transition-state theory on rev-vdW-DF2//r²SCAN+rVV10 predicts that the reaction Ru(PhEt)(Et-chd) → RuC8H12* + C8H10* (Ru(PhEt)(Et-chd) = (1-ethyl-1,4-cyclohexadiene)(ethylbenzene)ruthenium) on OH-terminated amorphous Ta2O5 (4.7 OH nm⁻²) (in-plane cell area 1.27 nm², pressure of the gas 10 Pa) (remark: this method missed its lab check on sticking probabilities; a lower path may exist; crowded by its periodic images; one patch of a glass that a learned potential made; the saddle may be that of another motion; the slab has a lower form; with estimated vibrations) has a log10 of the rate constant of the reaction from the adsorbed state in s⁻¹ (250 °C) of -5.0.
transition-state theory on optB88-vdW//r²SCAN+rVV10 gives the reaction NH2* + butanal → N=C4H8* + H2O on amorphous Si3N4 with 4.3×10¹⁴ cm⁻² NH2 and 4.3×10¹⁴ cm⁻² NH (in-plane cell area 1.16 nm², pressure of the gas 10 Pa) (remark: r2SCAN+rVV10 missed its lab check on sticking probabilities; its edge-sharing tetrahedra may be unusually reactive; one patch of a glass that a learned potential made; the slab has a lower form; with estimated vibrations) a log10 of the rate constant of the reaction from the adsorbed state in s⁻¹ (250 °C) of -3.6.
transition-state theory on HSE06-D3(BJ)//r²SCAN+rVV10 predicts that the reaction O-H* + Ru(cymene)(chd) → O-Ru(chd)(cymene·H)* (Ru(cymene)(chd) = (1,3-cyclohexadiene)(p-cymene)ruthenium) on Cu2O(100) with 5.6 bridging OH per nm² (a model of copper's native oxide) (1.43 nm² cell, gas at 10 Pa) (remark: r2SCAN+rVV10 missed its lab check on sticking probabilities; a lower path may exist; crowded by its periodic images; with estimated vibrations) has a log10 of the rate constant of the reaction from the adsorbed state in s⁻¹ (250 °C) of -9.7.
transition-state theory on rev-vdW-DF2//r²SCAN+rVV10 gives the reaction [C4H4N]* + Hf(NMe2)4 → NMe2* + [C4H4N]Hf(NMe2)3* (Hf(NMe2)4 = tetrakis(dimethylamido)hafnium) at a full inhibitor layer of pyrrole (bound by pyrrole → C4H4N* + ½ H2; 4.0 per nm²), less one molecule per cell, on Cu(111) (clean surface) (in-plane cell area 1.48 nm², pressure of the gas 10 Pa) (remark: not checked against measurements; with estimated vibrations) a log10 of the rate constant of the reaction from the adsorbed state in s⁻¹ (250 °C) of 9.3.
transition-state theory on HSE06-D3(BJ)//r²SCAN+rVV10 gives the reaction O-[C4H12NSi]* + WCl5 → O-WCl4* + [C4H12NSi]Cl at a full inhibitor layer of bis(dimethylamino)dimethylsilane (bound by SiMe2(NMe2)2 + H* → SiC4H12N* + C2H7N; 2.1 per nm²) on OH-terminated amorphous SiO2 (4.1 OH nm⁻²) (in-plane cell area 1.45 nm², pressure of the gas 10 Pa) (remark: not checked against measurements; one patch of a glass that a learned potential made; the slab has a lower form; with estimated vibrations) a log10 of the rate constant of the reaction from the adsorbed state in s⁻¹ (400 °C) of -9.7.
transition-state theory on optB88-vdW//r²SCAN+rVV10 gives the reaction [C4H9S]* + RuCpEt(CO)2 → Et* + [C4H9S]Ru(C5H5)(CO)2 (RuCpEt(CO)2 = dicarbonyl(cyclopentadienyl)(ethyl)ruthenium) at a full inhibitor layer of butanethiol (bound by BuSH → C4H9S* + ½ H2; 5.7 per nm²) on bare Ru(0001) (1.57 nm² cell, gas at 10 Pa) (remark: not checked against measurements; from a constrained structure, not a true saddle; with estimated vibrations) a log10 of the rate constant of the reaction from the adsorbed state in s⁻¹ (250 °C) of -45.9.
transition-state theory on HSE06-D3(BJ)//r²SCAN+rVV10 predicts that the reaction O-H* + Ru(EtCp)2 → O-Ru(EtCp)* + EtCpH (Ru(EtCp)2 = bis(ethylcyclopentadienyl)ruthenium) at a full inhibitor layer of ethanol (bound by EtOH + OH* → C2H5O* + H2O; 5.9 per nm²) on OH-terminated amorphous HfO2 (6.7 OH nm⁻²) (in-plane cell area 1.19 nm², pressure of the gas 10 Pa) (remark: not checked against measurements; from a constrained structure, not a true saddle; one patch of a glass that a learned potential made; with estimated vibrations) has a log10 of the rate constant of the reaction from the adsorbed state in s⁻¹ (250 °C) of -56.9.
transition-state theory on HSE06-D3(BJ)//r²SCAN+rVV10 predicts that the reaction Si-H* + SiH2I2 → Si-SiH2I* + HI on H-terminated Si(100)-(2×1), one H per surface dimer atom (in-plane cell area 1.18 nm², pressure of the gas 10 Pa) (remark: r2SCAN+rVV10 missed its lab check on sticking probabilities; an upper limit; other bonds change too; the saddle may be that of another motion; with estimated vibrations) has a log10 of the rate constant of the reaction from the adsorbed state in s⁻¹ (250 °C) of -1.7.
transition-state theory on optB88-vdW//r²SCAN+rVV10 predicts that the reaction O-H* + HfCl4 → O-HfCl3* + HCl at a full inhibitor layer of butylphosphonic acid (bound by BuPO3H2 + OH* → PC4H10O3* + H2O; 3.4 per nm²) on amorphous TiO2 with 4.1 OH per nm² (1.46 nm² cell, gas at 10 Pa) (remark: not checked against measurements; a surface atom is drawn up, over an unknown barrier; from a constrained structure, not a true saddle; one patch of a glass that a learned potential made; with estimated vibrations) has a log10 of the rate constant of the reaction from the adsorbed state in s⁻¹ (250 °C) of -17.6.
transition-state theory on optB88-vdW//r²SCAN+rVV10 gives the reaction Hf(OtBu)4 → Hf(OtBu)3* + OtBu* (Hf(OtBu)4 = tetrakis(tert-butoxo)hafnium) on OH-terminated amorphous Al2O3 (7.2 OH nm⁻²) (in-plane cell area 2.22 nm², pressure of the gas 10 Pa) (remark: r2SCAN+rVV10 missed its lab check on sticking probabilities; includes a surface proton's move; one patch of a glass that a learned potential made; the saddle may be that of another motion; the slab has a lower form; with estimated vibrations) a log10 of the rate constant of the reaction from the adsorbed state in s⁻¹ (250 °C) of 5.4.
transition-state theory on optB88-vdW//r²SCAN+rVV10 predicts that the reaction [C5H7O2]* + Ru(dmbd)(CO)3 → [C5H7O2]Ru(dmbd)(CO)2* + CO (Ru(dmbd)(CO)3 = tricarbonyl(2,3-dimethylbutadiene)ruthenium) at a full inhibitor layer of acetylacetone (enol) (bound by Hacac → C5H7O2* + ½ H2; 3.4 per nm²), less one molecule per cell, on TiN (100), bare (in-plane cell area 1.78 nm², pressure of the gas 10 Pa) (remark: not checked against measurements; from a constrained structure, not a true saddle; its electronic state is in doubt; with estimated vibrations) has a log10 of the rate constant of the reaction from the adsorbed state in s⁻¹ (250 °C) of -14.9.
transition-state theory on optB88-vdW//r²SCAN+rVV10 predicts that the reaction Ta(NtBu)(NMe2)3 → Ta(NtBu)(NMe2)2* + NMe2* (Ta(NtBu)(NMe2)3 = (tert-butylimido)tris(dimethylamido)tantalum) on bare Mo(110) (1.12 nm² cell, gas at 10 Pa) (remark: r2SCAN+rVV10 missed its lab check on sticking probabilities) has a log10 of the rate constant of the reaction from the adsorbed state in s⁻¹ (250 °C) of 11.0.
transition-state theory on rev-vdW-DF2//r²SCAN+rVV10 gives the reaction Hf(NMe2)4 → Hf(NMe2)3* + NMe2* (Hf(NMe2)4 = tetrakis(dimethylamido)hafnium) at a full inhibitor layer of pyridine (bound by pyridine → C5H4N* + H*; 3.8 per nm²), less one molecule per cell, on bare TiSi2(001) in the C54 phase (in-plane cell area 1.57 nm², pressure of the gas 10 Pa) (remark: not checked against measurements; an unconfirmed saddle; the inhibitors move aside, over an unknown barrier; the slab has a lower form; with estimated vibrations) a log10 of the rate constant of the reaction from the adsorbed state in s⁻¹ (250 °C) of -19.9.
transition-state theory on rev-vdW-DF2//r²SCAN+rVV10 predicts that the reaction Mo(C6H6)2 → Mo(C6H6)* + C6H6* at a full inhibitor layer of acetylacetone (enol) (bound by Hacac → C5H7O2* + ½ H2; 2.7 per nm²) on W(110) (clean surface) (in-plane cell area 1.48 nm², pressure of the gas 10 Pa) (remark: not checked against measurements; a structure isn't fully relaxed; from a constrained structure, not a true saddle; the inhibitors move aside, over an unknown barrier; with estimated vibrations) has a log10 of the rate constant of the reaction from the adsorbed state in s⁻¹ (250 °C) of -45.1.
transition-state theory on HSE06-D3(BJ)//r²SCAN+rVV10 gives the reaction [C4H8O]H* + HfCl4 → [C4H8O]HfCl3* + HCl at a full inhibitor layer of butanal (bound by butanal + H* → C4H9O*; 3.0 per nm²), less one molecule per cell, on hydroxylated m-ZrO2(-111) with 4.5 bridging OH/nm² (in-plane cell area 1.33 nm², pressure of the gas 10 Pa) (remark: not checked against measurements; an unconfirmed saddle; with estimated vibrations) a log10 of the rate constant of the reaction from the adsorbed state in s⁻¹ (250 °C) of -12.7.